[WC] Hg₂MgSTe₂ in P3m1: computed band-gap energy = 0.0 eV
[HSE06] BaPd₂Sn₂ in C2/m, +2.4% strain applied along the [100] axis: computed band-gap energy = 0.0 eV